Computed values

1. PbO (space group P212121), (010) surface, 8.2 Å film: HSE06 hybrid DFT (remark: doubtful: a label or description may not fit the structure that was computed) distance between the film's outermost nuclei 8.963 Å
2. monoclinic Rb₂HOBr (space group P2₁/m), (010)-oriented surface, slab thickness = 8.8 Å: HSE06 hybrid DFT distance between the film's outermost nuclei 7.951 Å, shortest distance between two atoms 0.958 Å
3. Ra2TeH2 (space group I4/mmm), (101) surface, 4.2 Å film: HSE06 hybrid DFT distance between the film's outermost nuclei 2.237 Å, shortest distance between two atoms 2.620 Å
4. monoclinic TbH₂O₂Cl (space group P2₁/m), (010)-oriented surface, slab thickness = 3.6 Å: GGA-PBEsol (remark: not the ground state) distance between the film's outermost nuclei 4.165 Å, shortest distance between two atoms 0.970 Å
5. orthorhombic SrHN (space group Cmcm), (001)-oriented surface, slab thickness = 13.6 Å: HSE06 hybrid DFT distance between the film's outermost nuclei 12.61 Å, shortest distance between two atoms 1.032 Å
6. orthorhombic SrMgH₄ (space group Cmc2₁), (010)-oriented surface, slab thickness = 13.3 Å: HSE06 hybrid DFT distance between the film's outermost nuclei 12.11 Å, shortest distance between two atoms 1.861 Å
7. monoclinic Ti₅Nb₂ (space group C2/c), (001)-oriented surface, slab thickness = 10.7 Å: r2SCAN meta-GGA (remark: doubtful: the cells may differ in a second way, such as a distortion that only some of them made, so their differences needn't come from the stated change) distance between the film's outermost nuclei 10.12 Å
8. monoclinic K₅H₃F₂ (space group C2/m), (010)-oriented surface, slab thickness = 7.7 Å: r2SCAN meta-GGA distance between the film's outermost nuclei 5.872 Å, shortest distance between two atoms 2.546 Å
9. rhombohedral Ag₅Al₂ (space group R3̄m), (101̄1)-oriented surface, slab thickness = 10.0 Å: r2SCAN meta-GGA (remark: doubtful: the cells may differ in a second way, such as a distortion that only some of them made, so their differences needn't come from the stated change) distance between the film's outermost nuclei 10.53 Å
10. trigonal RbLiRuF₆ (space group P312), (112̄0)-oriented surface, slab thickness = 5.3 Å: r2SCAN meta-GGA (remark: doubtful: the run may have ended in a false, metastable or unconverged electronic or spin state) distance between the film's outermost nuclei 4.374 Å
11. monoclinic ordered InGaS₀.₅Te₂.₅ (space group Cm), (010)-oriented surface, slab thickness = 6.2 Å: HSE06 hybrid DFT (remark: doubtful: the cell's symmetry or starting geometry may have kept it from a lower structure) distance between the film's outermost nuclei 7.214 Å
12. cubic Ca₂RuH₆ (space group Fm3̄m), (111)-oriented surface, slab thickness = 4.1 Å: HSE06 hybrid DFT distance between the film's outermost nuclei 2.008 Å, shortest distance between two atoms 1.715 Å
13. orthorhombic EuH₂ (space group Pnma), (010)-oriented surface, slab thickness = 5.4 Å: GGA-PBEsol distance between the film's outermost nuclei 4.114 Å, shortest distance between two atoms 2.168 Å
14. orthorhombic Cr₂Fe (space group Fmmm), (010)-oriented surface, slab thickness = 9.7 Å: r2SCAN meta-GGA (remark: doubtful) distance between the film's outermost nuclei 7.979 Å
15. FrNaH2 (space group P4/nmm), (100) surface, 18.0 Å film: HSE06 hybrid DFT distance between the film's outermost nuclei 16.08 Å, shortest distance between two atoms 2.206 Å
16. CsKPdH2 (space group I4mm), (110) surface, 12.0 Å film: HSE06 hybrid DFT distance between the film's outermost nuclei 9.940 Å, shortest distance between two atoms 1.684 Å